{"compound": "calcium iridium platinum silicide (Ca2IrPt3Si4)", "space_group": "P-4m2", "method": "HSE06 hybrid DFT", "average DOS within approximately ±0.4 eV of the Fermi level [states/eV per atom]": 0.269}
{"compound": "intermetallic Pt3In2", "space_group": "P63/mmc", "method": "optB88-vdW", "average DOS within approximately ±0.4 eV of the Fermi level [states/eV per atom]": 0.233}
{"compound": "NbW3S3Se5", "space_group": "P3m1", "method": "r2SCAN+D3(BJ)", "average DOS within approximately ±0.4 eV of the Fermi level [states/eV per atom]": 0.244}
{"compound": "titanium tungsten silicide (Ti2WSi2)", "space_group": "P4/mbm", "method": "r2SCAN+rVV10", "average DOS within approximately ±0.4 eV of the Fermi level [states/eV per atom]": 0.430}
{"compound": "intermetallic MgLaCuGa", "space_group": "F-43m", "system": "lead at the magnesium position, site fraction 1/8", "method": "DFT (PBEsol)", "average DOS within approximately ±0.4 eV of the Fermi level [states/eV per atom]": 0.443}
{"compound": "tantalum niobium tungsten sulfide (Ta2NbWS8)", "space_group": "P3m1", "system": "scandium at the tantalum position (site 2 of 2), site fraction 1/6", "method": "HSE06 hybrid DFT", "average DOS within approximately ±0.4 eV of the Fermi level [states/eV per atom]": 0.403}
{"compound": "Sr4CaB3N6", "space_group": "Im-3m", "method": "vdW-DF-cx", "average DOS within approximately ±0.4 eV of the Fermi level [states/eV per atom]": 0.387}
{"compound": "Sr2Pd6BSi", "space_group": "R-3m", "method": "r2SCAN meta-GGA", "average DOS within approximately ±0.4 eV of the Fermi level [states/eV per atom]": 0.386}
{"compound": "intermetallic Sc6ZnAl5", "space_group": "Cmmm", "system": "neutral scandium vacancy defect (14-fold site), 36-atom simulation cell", "method": "r2SCAN meta-GGA", "average DOS within approximately ±0.4 eV of the Fermi level [states/eV per atom]": 0.499}
{"compound": "titanium cobalt germanide (TiCoGe)", "space_group": "P31m", "system": "ruthenium at the germanium position (next to 3 Co and 6 Ti), site fraction 1/9", "method": "r2SCAN meta-GGA", "average DOS within approximately ±0.4 eV of the Fermi level [states/eV per atom]": 0.550, "spin polarisation of the electronic states near the Fermi level [%]": 2.87}
{"compound": "intermetallic ScCoZn", "space_group": "P31m", "system": "neutral scandium vacancy defect, 27-atom simulation cell", "method": "HISS", "average DOS within approximately ±0.4 eV of the Fermi level [states/eV per atom]": 0.366, "spin polarisation of the electronic states near the Fermi level [%]": -1.29, "total spin moment ms of the cell [Bohr magnetons]": 11.73, "largest atomic spin magnetic moment [Bohr magnetons]": 1.928}
{"compound": "titanium iridium silicide (TiIrSi)", "space_group": "Pnma", "system": "tungsten at the titanium position, site fraction 1/8", "method": "HSE06 hybrid DFT", "remark": "doubtful: the cells may differ in a second way, such as a distortion that only some of them made, so their differences needn't come from the stated change", "average DOS within approximately ±0.4 eV of the Fermi level [states/eV per atom]": 0.310}
{"compound": "intermetallic BaCaMgAu2", "space_group": "I-4m2", "system": "zinc at the magnesium position, site fraction 1/5", "method": "r2SCAN+SOC", "average DOS within approximately ±0.4 eV of the Fermi level [states/eV per atom]": 0.570}
{"compound": "lanthanum iridium boride (LaIr4B4)", "space_group": "P42/n", "system": "phosphorus at the boron position, site fraction 1/16", "method": "HSE06 hybrid DFT", "average DOS within approximately ±0.4 eV of the Fermi level [states/eV per atom]": 0.217}
{"compound": "MgSn4Se5", "space_group": "C2/m", "system": "Ga substituting for Sn (site 2 of 2), 1 in 12", "method": "r2SCAN meta-GGA", "average DOS within approximately ±0.4 eV of the Fermi level [states/eV per atom]": 0.197}
{"compound": "titanium tantalum germanide (TiTaGe)", "space_group": "I4/mmm", "method": "DFT (PBEsol)", "average DOS within approximately ±0.4 eV of the Fermi level [states/eV per atom]": 0.615}
{"compound": "CaScSb", "space_group": "P4/nmm", "system": "neutral Sb interstitial, 24-atom cell", "method": "r2SCAN meta-GGA", "average DOS within approximately ±0.4 eV of the Fermi level [states/eV per atom]": 0.793}
{"compound": "yttrium manganese germanide (YMn2Ge2)", "space_group": "I4/mmm", "system": "neutral interstitial yttrium, 25-atom simulation cell", "method": "rSCAN", "average DOS within approximately ±0.4 eV of the Fermi level [states/eV per atom]": 0.522, "spin polarisation of the electronic states near the Fermi level [%]": -33.53, "total spin moment ms of the cell [Bohr magnetons]": 33.11, "largest atomic spin magnetic moment [Bohr magnetons]": 3.611}
{"compound": "Sr2PtNSb", "space_group": "P4/mmm", "system": "calcium at the strontium position, site fraction 1/12", "method": "DFT (PBEsol)", "average DOS within approximately ±0.4 eV of the Fermi level [states/eV per atom]": 0.316}
{"compound": "tungsten silicide (W2Si)", "space_group": "I4/mcm", "method": "MS-PBEl", "average DOS within approximately ±0.4 eV of the Fermi level [states/eV per atom]": 0.578}
{"compound": "calcium carbide (CaC12)", "space_group": "P6/mmm", "method": "HSE12s", "average DOS within approximately ±0.4 eV of the Fermi level [states/eV per atom]": 0.161}
{"compound": "iron cobalt sulfide (FeCo2S4)", "space_group": "I41/amd", "system": "neutral sulfur vacancy defect, 28-atom simulation cell", "method": "r2SCAN meta-GGA", "average DOS within approximately ±0.4 eV of the Fermi level [states/eV per atom]": 0.495, "spin polarisation of the electronic states near the Fermi level [%]": -38.63, "total spin moment ms of the cell [Bohr magnetons]": 14.98, "largest atomic spin magnetic moment [Bohr magnetons]": 3.240}
{"compound": "Y3Ru3Ga8", "space_group": "C2/m", "system": "neutral Ga interstitial, 28-atom cell", "method": "mTASK", "average DOS within approximately ±0.4 eV of the Fermi level [states/eV per atom]": 0.413}
{"compound": "A15 Mo3Ge", "method": "BLYP", "average DOS within approximately ±0.4 eV of the Fermi level [states/eV per atom]": 0.518}